Calculated properties

PBEsol ΔSCF on r2SCAN+rVV10 geometries run on H-terminated Si(100)-(2×1) (one H per dimer atom), C atom (in C8H18N2Ni; bonded to 3 H and C; C-C 1.52 Å; one of 4 alike) of the adsorbed product of the step Si-H* + Ni(iPr-amd)2 → Si-Ni(iPr-amd)* + HiPr-amd (iPr-amd = N,N'-diisopropylacetamidinato), coverage 0.85 per nm² (remark: its lab check passed, but had no case like this; the product may have lower forms) finished: C 1s core-level binding energy (CLBE, from the surface's pre-adsorption vacuum level, aligned to one measured peak) = 289.53 eV
HSE06 ΔSCF on r2SCAN+rVV10 geometries run on dimer-reconstructed Si0.5Ge0.5(100) bearing OH on Si and H on Ge in all dimers, in an alternating left-right pattern along the row, C atom (in C5H13AlO; bonded to H, O and 2 C) of reacted AlMe2(OiPr) (turned into C5H14AlO2 (with OH from the slab, on Si)), coverage 0.82 per nm² (remark: its lab check passed, but had no case like this; one random arrangement of the alloy; other products may be lower; less sure, as electrons probably drifted into a level that the hole pulls down) finished: C 1s core-level binding energy (CLBE, from the surface's pre-adsorption vacuum level, aligned to one measured peak) = 291.12 eV
r2SCAN ΔSCF on r2SCAN+rVV10 geometries run on Mo(110) (clean surface), C atom (in C2H6NSi; bonded to 3 H and N; one of 2 alike) of reacted SiH3(NMe2) (split into C2H6NSi (on Mo) and 3 × H (on Mo)), coverage 0.89 per nm² (remark: its lab check passed, but had no case like this; other products may be lower; the hole is probably overscreened in this small cell; a charge-transfer final state, so the main line may lie higher) finished: BE(C 1s) relative to the Fermi edge with single-line experimental calibration = 285.81 eV
r2SCAN ΔSCF on r2SCAN+rVV10 geometries run on AlN(10-10), with one NH2 on each top Al and one H on each top N, C atom (in C2H8AlN2; bonded to 2 H, C and Al) of the adsorbed product of the step N-AlEt2* + N2H4 → N-AlEt(NHNH2)* + C2H6 (earlier: AlEt3 monomer binds at N-H and loses Et as C2H6), coverage 1.08 per nm² (remark: its lab check passed, but had no case like this; the product may have lower forms) finished: C 1s core-level binding energy (CLBE, from the surface's pre-adsorption vacuum level, aligned to one measured peak) = 287.82 eV
HSE06 ΔSCF on r2SCAN+rVV10 geometries run on bare β-Si3N4(0001), C atom (bonded to 3 H and C; 2.0 Å above the adsorbate-free surface's top heavy atom; one of 2 alike) of intact adsorbed AlEt3, coverage 0.67 per nm² (remark: its lab check passed, but had no case like this; the surface is metastable, as it has a lower form; at best metastable, as a reacted form is lower) finished: C 1s core-level binding energy (CLBE, from the surface's pre-adsorption vacuum level, aligned to one measured peak) = 290.93 eV
HSE06 ΔSCF on r2SCAN+rVV10 geometries run on OH-terminated amorphous HfO2 (6.7 OH nm⁻²), C atom (in a molecule with no bond to the surface; bonded to 2 H and 2 C; one of 2 alike) of intact adsorbed Ru(EtCp)2, coverage 0.84 per nm² (remark: its lab check passed, but had no case like this; one small patch, and a learned potential made the glass) finished: C 1s core-level binding energy (CLBE, from the surface's pre-adsorption vacuum level, aligned to one measured peak) = 289.72 eV
RPBE ΔSCF on r2SCAN+rVV10 geometries run on Ru(0001) (clean surface), C atom (bonded to 3 H and N; one of 4 alike) of intact adsorbed W(NtBu)2(NMe2)2, coverage 0.63 per nm² (remark: its lab check passed, but had no case like this; partly dissociated, with a bond stretched by over 18%; at best metastable, as a reacted form is lower) finished: BE(C 1s) relative to the Fermi edge with single-line experimental calibration = 285.25 eV
HSE06 ΔSCF on r2SCAN+rVV10 geometries run on α-Al2O3 (0001) (hydroxylated, bridging OH: 15.3 nm⁻²), C atom (in a molecule with no bond to the surface; bonded to H, 2 C and Zr; one of 5 alike) of intact adsorbed ZrCp(NMe2)3, coverage 0.73 per nm² (remark: its lab check passed, but had no case like this) finished: C 1s core-level binding energy (CLBE, from the surface's pre-adsorption vacuum level, aligned to one measured peak) = 288.96 eV
HSE06 ΔSCF on r2SCAN+rVV10 geometries run on pristine monoclinic ZrO2(-111), C atom (bonded to O, and to Zr of the surface) of intact adsorbed CO, coverage 0.75 per nm² (remark: its lab check passed, but had no case like this; less sure, as electrons probably drifted into a level that the hole pulls down) finished: C 1s core-level binding energy (CLBE, from the surface's pre-adsorption vacuum level, aligned to one measured peak) = 294.51 eV